DFT results

Task: estimate the HSE06 on r2SCAN geometries result for an O atom (bonded to 3 Ga and 1 Zn; 3.21 Å from the defect) at an O vacancy (charge 0; the missing O was bonded to 2 Ga and 1 Zn; nearest metals Zn at 1.3 Å, Ga at 1.6 Å, Ga at 2.8 Å, Ga at 3.2 Å and Ga at 3.5 Å) in amorphous Ga-Zn oxide (Ga:Zn = 2:1) (remark: such values missed their lab check; a learned potential made the glass; includes a lasting rearrangement of the glass).
Answer: nuclear quadrupole coupling constant C_Q of ¹⁷O 2.66 MHz

Q: What does LAK on r2SCAN geometries give for an O atom (bonded to 2 In and 2 Zn at 2.05 to 2.17 Å) in amorphous multicomponent oxide with In, Ga and Zn cations in a mole ratio of 3:1:1 (defect-free quenched configuration #7) (remark: such values missed their lab check; a learned potential made the glass)?
A: The nuclear quadrupole coupling constant C_Q of ¹⁷O is 2.07 MHz.

Task: estimate the r2SCAN with semicore states result for an O atom (bonded to 2 Ga and 1 Zn at 1.81 to 1.93 Å) in amorphous GaZnO_x (Ga/Zn = 5/1) (defect-free quenched configuration #8) (remark: such values missed their lab check; a learned potential made the glass).
Answer: nuclear quadrupole coupling constant C_Q of ¹⁷O 5.68 MHz

Task: estimate the LAK on r2SCAN geometries result for an O atom (bonded to 1 Ga and 2 Zn; 3.04 Å from the defect) at an O vacancy with one H 3.9 Å away (charge -1; as H on metal; the missing O was bonded to 2 Ga and 1 Zn; the metals nearest to the vacant site are Zn at 1.2 Å, Ga at 1.8 Å, Ga at 2.2 Å, Zn at 3.1 Å and Zn at 3.6 Å) in amorphous multicomponent oxide with In, Ga and Zn cations in a mole ratio of 1:3:2 (remark: such values missed their lab check; a learned potential made the glass; metals trap two of the electrons, and in HSE06 such forms are almost never as stable as charge +1; includes a lasting rearrangement of the glass).
Answer: nuclear quadrupole coupling constant C_Q of ¹⁷O 3.93 MHz

Task: estimate the r2SCAN with semicore states result for an O atom (bonded to 2 In and 2 Zn at 1.93 to 2.25 Å) in amorphous multicomponent oxide with In, Ga and Zn cations in a mole ratio of 2:1:2 (defect-free quenched configuration #6) (remark: such values missed their lab check; a learned potential made the glass).
Answer: nuclear quadrupole coupling constant C_Q of ¹⁷O 2.06 MHz

Q: What does r2SCAN with semicore states give for an O atom (bonded to 3 In and 1 Zn at 2.10 to 2.20 Å) in amorphous In-Ga-Zn oxide (In:Ga:Zn = 10:1:1) (defect-free, quenched sample 7) (remark: such values missed their lab check; a learned potential made the glass)?
A: The nuclear quadrupole coupling constant C_Q of ¹⁷O is 3.19 MHz.

Q: What does r2SCAN with semicore states give for an O atom (bonded to 3 Ga at 1.86 to 1.88 Å) in amorphous multicomponent oxide with In, Ga and Zn cations in a mole ratio of 1:4:1 (defect-free quenched configuration #3) (remark: such values missed their lab check; a learned potential made the glass)?
A: The nuclear quadrupole coupling constant C_Q of ¹⁷O is 5.16 MHz.

Task: estimate the LAK on r2SCAN geometries result for an O atom (bonded to 3 Ga at 1.86 to 1.94 Å) in amorphous InGaO_x (In/Ga = 1/2) (defect-free quenched configuration #6) (remark: such values missed their lab check; a learned potential made the glass).
Answer: nuclear quadrupole coupling constant C_Q of ¹⁷O 5.58 MHz

Task: estimate the r2SCAN meta-GGA result for an O atom (bonded to 4 In; 3.92 Å from the defect) at interstitial H (charge -1; as a hydroxyl; nearest metals In at 2.6 Å, In at 2.7 Å, In at 2.7 Å, In at 2.9 Å and In at 3.5 Å) in non-crystalline In2O3 (remark: such values missed their lab check; a learned potential made the glass; it may ionize in a larger cell; metals trap two of the electrons, and in HSE06 such forms are almost never as stable as charge +1; includes a lasting rearrangement of the glass).
Answer: nuclear quadrupole coupling constant C_Q of ¹⁷O 3.10 MHz and asymmetry ηQ of the quadrupole coupling tensor 0.29

Q: What does r2SCAN meta-GGA give for an O atom (bonded to 3 Ga; 3.83 Å from the defect) at an O vacancy (charge +2; the missing O was bonded to 1 In and 2 Ga; nearest metals Ga at 1.9 Å, In at 2.2 Å, Ga at 2.3 Å, Ga at 3.2 Å and Ga at 3.3 Å) in amorphous InGaO_x (In/Ga = 1/5) (remark: such values missed their lab check; a learned potential made the glass)?
A: The nuclear quadrupole coupling constant C_Q of ¹⁷O is 6.66 MHz and the asymmetry ηQ of the quadrupole coupling tensor is 0.23.

Task: estimate the LAK on r2SCAN geometries result for an O atom (bonded to 4 In at 2.07 to 2.47 Å) in amorphous multicomponent oxide with In, Ga and Zn cations in a mole ratio of 1:1:2 (defect-free quenched configuration #7) (remark: such values missed their lab check; a learned potential made the glass).
Answer: nuclear quadrupole coupling constant C_Q of ¹⁷O -3.79 MHz

Q: What does r2SCAN meta-GGA give for an O atom (bonded to 4 In; 2.74 Å from the defect) at an O vacancy (charge +2; the missing O was bonded to 3 In; nearest metals In at 2.3 Å, In at 2.7 Å, In at 2.8 Å, Zn at 2.9 Å and Zn at 3.0 Å) in amorphous InZnO_x (In/Zn = 2/1) (remark: such values missed their lab check; a learned potential made the glass; includes a lasting rearrangement of the glass; the sign means little, as η is near 1)?
A: The nuclear quadrupole coupling constant C_Q of ¹⁷O is -1.86 MHz and the asymmetry ηQ of the quadrupole coupling tensor is 0.97.

Q: What does LAK on r2SCAN geometries give for an O atom (bonded to 2 In and 2 Zn at 1.97 to 2.24 Å) in amorphous InZnO_x (In/Zn = 1/3) (defect-free quenched configuration #5) (remark: such values missed their lab check; a learned potential made the glass)?
A: The nuclear quadrupole coupling constant C_Q of ¹⁷O is 2.27 MHz.

Task: estimate the LAK on r2SCAN geometries result for an O atom (bonded to 3 In at 2.09 to 2.15 Å) in amorphous InZnO_x (In/Zn = 5/1) (defect-free quenched configuration #4) (remark: such values missed their lab check; a learned potential made the glass).
Answer: nuclear quadrupole coupling constant C_Q of ¹⁷O 5.00 MHz

Task: estimate the r2SCAN with semicore states result for an O atom (bonded to 4 Zn at 1.95 to 2.06 Å) in amorphous multicomponent oxide with In, Ga and Zn cations in a mole ratio of 1:3:6 (defect-free quenched configuration #6) (remark: such values missed their lab check; a learned potential made the glass).
Answer: nuclear quadrupole coupling constant C_Q of ¹⁷O 2.55 MHz

Q: What does r2SCAN meta-GGA give for an O atom (bonded to 3 Zn; 2.91 Å from the defect) at an O vacancy holding one H (charge -1; as H on metal; the missing O was bonded to 4 Zn; nearest metals Zn at 1.6 Å, Zn at 1.8 Å, Zn at 1.8 Å, Zn at 2.5 Å and Zn at 3.4 Å) in amorphous Ga-Zn oxide (Ga:Zn = 1:5) (remark: such values missed their lab check; a learned potential made the glass; metals trap two of the electrons, and in HSE06 such forms are almost never as stable as charge +1)?
A: The nuclear quadrupole coupling constant C_Q of ¹⁷O is 4.67 MHz and the asymmetry ηQ of the quadrupole coupling tensor is 0.42.